Task: estimate the GGA-PBEsol result for a (110)-oriented film of Fe3Ga (ca. 8 Å thick, outermost iron exchanged for ruthenium).
Answer: average nearest-neighbor distance 2.490 Å, thickness d from the bottommost to the topmost atom 7.349 Å and nearest-neighbour distance from a substitution site to the rest of the slab 2.500 Å

Task: estimate the GGA-PBEsol result for a (11-20)-oriented film of NbSiC2 (ca. 8 Å thick, outermost niobium exchanged for titanium).
Answer: vacuum work function 3.9 eV

Q: What does revPBE give for a beta-tin Si(001) slab (I41/amd, No. 141) (film 10.5 angstroms in thickness)?
A: The N(E) within ~0.2 eV of EF is 0.338 states/eV per atom.

Task: estimate the GGA-PBEsol result for a LiRhAl2(110) slab (Fm-3m, No. 225) (film 6.4 angstroms in thickness).
Answer: N(E) within ~0.2 eV of EF 0.469 states/eV per atom